We ran LAK on r2SCAN geometries on an O atom (bonded to 1 In and 3 Zn; 3.65 Å from the defect) at an O vacancy holding one H (charge +1; as H on metal; the missing O was bonded to 2 In and 1 Ga; nearest metals Ga at 1.8 Å, In at 2.5 Å, In at 2.5 Å, Zn at 3.2 Å and In at 3.6 Å) in a-In–Ga–Zn–O with cation ratio In:Ga:Zn = 5:1:6 (remark: such values missed their lab check; a learned potential made the glass) and found that its electric quadrupole coupling constant C_Q of the O-17 nucleus is 2.90 MHz.